According to GGA-PBE, InAlAsSb (Pmm2, No. 25) (+1.5% (100) biaxial strain, out-of-plane dimension fixed) has an elastic strain energy of 4.318 meV/atom and an average of the two in-plane principal stresses (tension taken as positive) of 1.566 GPa.
At the rigid-ion Morse (force field) level, Zr2GeSiO8 (I-4, No. 82) (biaxially strained by -1% in the (001) plane) shows an elastic strain energy of 4.010 meV/atom and an average of the two in-plane principal stresses (tension taken as positive) of -6.371 GPa.
At the PET-OMat-S (machine-learned potential) level, SrRuO3 (I4/mcm, No. 140) (under uniaxial strain of +1% in the [110] direction) shows an elastic strain energy of 0.827 meV/atom and a stress along the uniaxial loading direction (positive for tension) of 2.049 GPa.
According to optB88-vdW, NaLuO2 (I41/amd, No. 141) (+2.25% (001) biaxial strain, out-of-plane dimension fixed) has an elastic strain energy of 12.63 meV/atom and an average of the two in-plane principal stresses (tension taken as positive) of 6.447 GPa.
At the SevenNet-0 (machine-learned potential) level, TiMo3CN3 (P3m1) (-0.75% biaxial strain in the (11-20) plane) shows an elastic strain energy of 1.957 meV/atom and an average of the two in-plane principal stresses (tension taken as positive) of -4.021 GPa.
At the MS2 level, SnSi7 (P-43m) (-0.5% biaxial strain in the (001) plane) shows an elastic strain energy of 0.575 meV/atom and an average of the two in-plane principal stresses (tension taken as positive) of -0.840 GPa.
At the PET-OMat-S (machine-learned potential) level, YInAlGaO6 (R3, No. 146) (biaxially strained by +0.5% in the (0001) plane) shows an elastic strain energy of 0.682 meV/atom and an average of the two in-plane principal stresses (tension taken as positive) of 1.987 GPa.
According to Tersoff (force field), R8 Ge (R-3) (-2.25% biaxial strain in the (11-20) plane) (remark: doubtful: the reference from which the result counts may be unsound) has an elastic strain energy of 58.30 meV/atom.
According to GGA-PBEsol, BiSb (R3m) (+3% biaxial strain in the (11-20) plane) (remark: doubtful) has an elastic strain energy of 12.74 meV/atom.
According to GGA-PBEsol, TaNb3As2Bi2 (Pmm2, No. 25) (+4.5% uniaxial deformation along [001], cell otherwise fixed) has an elastic strain energy of 21.43 meV/atom and a stress along the uniaxial loading direction (positive for tension) of 7.444 GPa.
According to GGA-PBEsol, alpha-rhombohedral B (under uniaxial strain of -0.75% in the [1-100] direction) has an elastic strain energy of 0.752 meV/atom and a stress along the uniaxial loading direction (positive for tension) of -3.336 GPa.
According to Stillinger-Weber (force field), Cd2SeTe (R3m, No. 160) (biaxially strained by -1.5% in the (0001) plane) has an elastic strain energy of 4.211 meV/atom and an average of the two in-plane principal stresses (tension taken as positive) of -1.448 GPa.
According to PBE+D3, zinc-blende CdS (+2% uniaxial deformation along [001], cell otherwise fixed) has an elastic strain energy of 2.229 meV/atom and a stress along the uniaxial loading direction (positive for tension) of 1.378 GPa.
According to PET-OMAD-S (machine-learned potential), MgZn5O6 (P3m1, No. 156) (biaxially strained by -1% in the (0001) plane) has an elastic strain energy of 1.680 meV/atom and an average of the two in-plane principal stresses (tension taken as positive) of -2.235 GPa.
According to GGA-PBEsol, Ru5Cu2Al7 (P4/mmm, No. 123) (biaxially strained by +2.4% in the (001) plane) has an elastic strain energy of 15.04 meV/atom and an average of the two in-plane principal stresses (tension taken as positive) of 7.615 GPa.
At the PET-OMat-S (machine-learned potential) level, Zr5TiN6 (C2/m, No. 12) (+4.5% uniaxial deformation along [001], cell otherwise fixed) shows an elastic strain energy of 27.28 meV/atom and a stress along the uniaxial loading direction (positive for tension) of 15.86 GPa.
At the PET-OMat-S (machine-learned potential) level, Pt3NiSi4 (Pm) (+3% biaxial strain in the (001) plane, other dimensions held) shows an elastic strain energy of 28.24 meV/atom and an average of the two in-plane principal stresses (tension taken as positive) of 9.542 GPa.
At the GFN1-xTB (tight binding) level, Ti4CN3 (Cmmm, No. 65) (under uniaxial strain of +0.8% in the [001] direction) shows an elastic strain energy of 0.602 meV/atom and a stress along the uniaxial loading direction (positive for tension) of 2.328 GPa.
At the rigid-ion Morse (force field) level, MgZn3O4 (Cm) (-4.5% biaxial strain in the (100) plane) shows an elastic strain energy of 30.44 meV/atom and an average of the two in-plane principal stresses (tension taken as positive) of -9.878 GPa.
According to SevenNet-l3i5 (machine-learned potential), Mn3FeNi12 (P4/mmm) (+4.5% biaxial strain in the (001) plane, other dimensions held) has an elastic strain energy of 53.13 meV/atom and an average of the two in-plane principal stresses (tension taken as positive) of 15.81 GPa.
According to vdW-DF-cx, Ag5CuSn6 (P-3m1, No. 164) (biaxially strained by -1% in the (0001) plane) (remark: doubtful) has an elastic strain energy of 1.789 meV/atom.
At the MACE-MPA-0 (machine-learned potential) level, Nb3TiO8 (Cmmm, No. 65) (-4.5% uniaxial deformation along [010], cell otherwise fixed) shows an elastic strain energy of 35.46 meV/atom and a stress along the uniaxial loading direction (positive for tension) of -22.68 GPa.
At the CHGNet 0.3.0+D3(BJ) (machine-learned potential) level, GeSiN2O (Cm) (+2% biaxial strain in the (001) plane) shows an elastic strain energy of 5.158 meV/atom and an average of the two in-plane principal stresses (tension taken as positive) of 3.377 GPa.
At the GGA-PBE level, GaAl2Sb3 (P3m1) (+2.4% uniaxial strain along [0001]) shows an elastic strain energy of 4.625 meV/atom and a stress along the uniaxial loading direction (positive for tension) of 2.069 GPa.
At the GFN1-xTB (tight binding) level, GeSi2 (Imm2, No. 44) (biaxially strained by +1.6% in the (001) plane) shows an elastic strain energy of 4.281 meV/atom and an average of the two in-plane principal stresses (tension taken as positive) of 1.843 GPa.
At the CHGNet 0.3.0 (machine-learned potential) level, CsScMo2O8 (P-3m1, No. 164) (under uniaxial strain of +0.5% in the [1-100] direction) shows an elastic strain energy of 0.081 meV/atom and a stress along the uniaxial loading direction (positive for tension) of 0.228 GPa.
According to GGA-PBE, SnSi4C5 (I-4m2, No. 119) (biaxially strained by -0.75% in the (001) plane) has an elastic strain energy of 1.571 meV/atom and an average of the two in-plane principal stresses (tension taken as positive) of -2.870 GPa.
According to r2SCAN+D3(BJ), 1T-SnS2 (biaxially strained by -0.8% in the (0001) plane) has an elastic strain energy of 1.527 meV/atom and an average of the two in-plane principal stresses (tension taken as positive) of -1.347 GPa.
According to DFT-LDA, SrTiO3 (R3m) (+2.25% biaxial strain in the (11-20) plane) (remark: doubtful: the cells may differ in a second way, such as a distortion that only some of them made, so their differences needn't come from the stated change) has an elastic strain energy of 11.44 meV/atom.
At the optB88-vdW level, 2H-WSe2 (P63/mmc) (+2% biaxial strain in the (0001) plane) shows an elastic strain energy of 10.71 meV/atom and an average of the two in-plane principal stresses (tension taken as positive) of 4.002 GPa.
According to GGA-PBE, AgCuO (Cmme, No. 67) (under uniaxial strain of -1% in the [001] direction) has an elastic strain energy of 0.059 meV/atom and a stress along the uniaxial loading direction (positive for tension) of -0.126 GPa.
At the PET-OMat-S (machine-learned potential) level, zeta′-Au5Sn (biaxially strained by +0.75% in the (0001) plane) shows an elastic strain energy of 0.525 meV/atom and an average of the two in-plane principal stresses (tension taken as positive) of 0.578 GPa.